First-principles data

amorphous InGaZnO4, H atom (neighbours Zn at 1.80 Å (which has 3 O), In at 1.92 Å (5 O); nearest O at 2.60 and 2.62 Å) at an O vacancy holding one H (charge +1; as H on metal; the missing O was bonded to 1 In, 1 Ga and 2 Zn; nearest metals Zn at 2.1 Å, Ga at 2.1 Å, In at 2.1 Å, Zn at 2.3 Å and Zn at 3.3 Å) / r²SCAN (remark: such values missed their lab check, which had only other elements; a learned potential made the glass) / nuclear quadrupole coupling constant C_Q of ²H 0.049 MHz / EFG tensor asymmetry 0.29
bare Si(100) p(2×2) surface with tilted dimers, surface Si atom (bonded to 3 Si, and to Al of the adsorbate; 0.1 Å below the adsorbate-free surface's top heavy atom; one of 2 alike) beside reacted AlHMe2 (split into CH4Al (on Si) and CH3 (on Si)), adsorbate coverage of 0.85 per nm² / HSE06 ΔSCF on r2SCAN+rVV10 geometries (remark: its lab check passed, but had no case like this; other products may be lower) / Si 2p3/2 XPS binding energy referred to the vacuum level of the surface before adsorption and calibrated to a single measured peak 104.08 eV / ΔEB(Si 2p3/2) relative to the substrate line -0.22 eV
amorphous In-Ga-Zn oxide (In:Ga:Zn = 1:1:2), Ga atom (bonded to 4 O; 3.22 Å from the defect) at an O vacancy (charge 0; the missing O was bonded to 2 Ga and 1 Zn; nearest metals Ga at 1.5 Å, Ga at 1.8 Å, Ga at 3.2 Å, Zn at 3.3 Å and Zn at 3.4 Å) / r²SCAN (remark: not checked against measurements; a learned potential made the glass; includes a lasting rearrangement of the glass; with the core hole its sign may differ) / initial-state chemical shift of the Ga 1s binding energy from its mean in the defect-free film -0.38 eV / initial-state Ga 1s core-level binding energy shift relative to the same atom in the defect-free structure 0.11 eV
pristine GaAs (110) facet, Si atom (in Cl3Si; bonded to 3 Cl, and to As of the surface) of reacted SiCl4 (split into Cl3Si (on As) and Cl (on Ga)), adsorbate coverage of 0.74 per nm² / PBEsol ΔSCF on r2SCAN+rVV10 geometries (remark: its lab check passed, but had no case like this; other products may be lower) / Si 2p3/2 XPS binding energy referred to the vacuum level of the surface before adsorption and calibrated to a single measured peak 107.57 eV
non-crystalline HfO₂ with 6.7 surface OH groups per square nanometer, reaction O-H* + BCl3 → O-BCl2* + HCl, 10 Pa gas pressure, 1.19 nm² cell / transition-state theory on r2SCAN+rVV10 (remark: this method missed its lab check on sticking probabilities; includes a surface proton's move; one patch of a glass that a learned potential made; the adsorbed product is no minimum; the products lie above the transition state; the saddle covers only an earlier part of the step; with estimated vibrations) / log10(r_net / s⁻¹) per site at 150 °C, competing reactions neglected 3.0 / log10(r_net / s⁻¹) per site at 250 °C, competing reactions neglected 4.3 / log10(r_net / s⁻¹) per site at 350 °C, competing reactions neglected 4.3 / log10(r_net / s⁻¹) per site at 450 °C, competing reactions neglected 4.3
α-cristobalite SiO₂(101) with a single-silanol density of 4.9 nm⁻², band of the symmetric Si-O stretch of O bonded to C and Si (mixed with the motion of the slab's own bonds; the lower in wavenumber of 2 such; one mode per cell) at the reacting site after the step O-H* + SiPh(OMe)3 → O-SiPh(OMe)2* + MeOH, cell covering 1.6 square nanometres / rev-vdW-DF2 (remark: not checked against measurements; the product may have lower forms; less sure, as it couples to atoms that were held) / IIR per cell (E ⊥ surface) 0.1 km/mol
amorphous indium gallium zinc oxide with an atomic ratio of In:Ga:Zn = 2:1:1, O atom (bonded to 3 In at 2.07 to 2.19 Å), non-defective cell, melt-quench realization 4 / r²SCAN (remark: such values missed their lab check; a learned potential made the glass) / ¹⁷O quadrupolar coupling constant C_Q 4.04 MHz / EFG tensor asymmetry 0.12
ZrO2 (Pca21), interstitial Al / HSE (remark: a lower state may be missing; the host's gap may be too narrow; this method missed its lab check) / ε(+/3+) − Ev 4.58 eV / Ec − ε(+/3+) 0.95 eV